r2SCANh predicts that Mg7Hg8RhO16 [C2/m] has a max. atomic moment of 0.08 μB and a spontaneous magnetization of 0.02 T.
r²SCAN gives Mn2Pd5In [P4/mmm] a max. atomic moment of 4.13 μB, a spontaneous magnetization of 0.02 T, a magnitude of the spin polarisation P at the Fermi energy of 30 % and a ferromagnetic stabilization energy relative to the lowest competing magnetic order of -164 meV per magnetic atom.
r2SCAN+U predicts that Ag2MgMnO4 [P2/m] has a max. atomic moment of 2.69 μB, a spontaneous magnetization of 0.00 T and a ferromagnetic stabilization energy relative to the lowest competing magnetic order of -3 meV per magnetic atom.
HSEsol gives In8Te16VY7 [R-3m] a max. atomic moment of 2.68 μB and a spontaneous magnetization of 0.03 T.